DFT results

| crystal | symmetry | case | method | remark | smallest-magnitude principal value of the ¹⁷⁷Hf hyperfine tensor [MHz] | hafnium-177 hyperfine interaction tensor eigenvalue with the middle absolute value [MHz] | ¹⁷⁷Hf HFC principal value Aii (greatest in magnitude) [MHz] |
|---|---|---|---|---|---|---|---|
| monoclinic hafnium oxide | P2₁/c | Al-W pair (AlHf–WHf), charge -2, spin 3/2, about C1 symmetry, nucleus: Hf with 7 O at 2.02 to 2.27 Å, 3.36 Å from the atom with the most spin | HSE06 hybrid DFT | hardly checked against measurements for such a metal; the isotropic part lacks core polarization | 6.82 | 7.40 | 7.70 |